Calculated properties

pristine GaN (10-10) facet, surface Ga atom (bonded to 3 N, and to Cl of the adsorbate; 0.2 Å below the adsorbate-free surface's top heavy atom) beside intact adsorbed Cl2, coverage 1.01 per nm² / HSE06 ΔSCF on r2SCAN+rVV10 geometries (remark: its lab check passed, but had no case like this; at best metastable, as a reacted form is lower) / Ga 2p3/2 binding energy shift relative to the substrate peak 0.75 eV
amorphous InGaZnO4 with 6.9 OH per nm², surface Ga atom (bonded to 3 O, and to N of the adsorbate; 1.5 Å below the adsorbate-free surface's top heavy atom) beside the adsorbed product of the step O-SnMe(NMe2)2* + H2O → O-SnMe(NMe2)(OH)* + HNMe2 (earlier: SnMe(NMe2)3 binds at O-H and loses NMe2 as HNMe2), coverage 0.86 per nm² / r2SCAN ΔSCF on r2SCAN+rVV10 geometries (remark: its lab check passed, but had no case like this; one small patch, and a learned potential made the glass; the surface is metastable, as it has a lower form; the product may have lower forms) / Ga 2p3/2 binding energy shift relative to the substrate peak 0.57 eV / initial-state component of the Ga 2p3/2 binding energy shift with respect to the substrate line 0.41 eV / Ga 2p3/2 core-level shift from the substrate line (final-state part only) 0.16 eV
pristine Cu2O (111) facet, Ga atom (in C2H6Ga; bonded to 2 C, and to 2 O of the surface) of reacted GaMe3 (split into C2H6Ga (on O) and CH3O (with O from the slab, with no bond to the surface)), coverage 0.81 per nm² / PBEsol ΔSCF on r2SCAN+rVV10 geometries (remark: not checked against measurements; another termination may be more stable; the surface is metastable, as it has a lower form; includes a rearrangement of the slab; other products may be lower) / shift in gallium 2p3/2 core-electron binding energy (ΔCEBE) from Ga bonded to 3 C in the free Ga(CH₃)₃ molecule -1.21 eV
clean (010) surface of β-Ga2O3, surface Ga atom (bonded to 3 O, and to Br of the adsorbate; 0.1 Å below the adsorbate-free surface's top heavy atom; Ga-O 1.76 to 1.87 Å, Ga-adsorbate Br 2.57 Å) beside reacted HBr (split into Br (on Ga) and H (on O)), coverage 0.73 per nm² / HSE06 ΔSCF on r2SCAN+rVV10 geometries (remark: its lab check passed, but had no case like this; the surface is metastable, as it has a lower form; other products may be lower) / Ga 2p3/2 binding energy shift relative to the substrate peak 0.14 eV
pristine In0.5Ga0.5As (110) facet, surface Ga atom (bonded to 3 As, and to S of the adsorbate; 0.6 Å below the adsorbate-free surface's top heavy atom) beside intact adsorbed H2S, coverage 0.69 per nm² / PBEsol ΔSCF on r2SCAN+rVV10 geometries (remark: its lab check passed, but had no case like this; the alloy is an ordered stand-in) / Ga 2p3/2 binding energy shift relative to the substrate peak 0.09 eV
hydroxylated rutile SnO2(110), with 4.7 terminal OH and 4.7 bridging OH per nm², Ga atom (in C4H10Ga; bonded to 2 C, and to 2 O of the surface) of the adsorbed product of the step O-H* + GaEt3 → O-GaEt2* + C2H6, coverage 0.78 per nm² / HSE06 ΔSCF on r2SCAN+rVV10 geometries (remark: not checked against measurements; the product may have lower forms) / Ga 2p3/2 chemical shift relative to Ga bonded to 3 C in gaseous triethylgallium -0.65 eV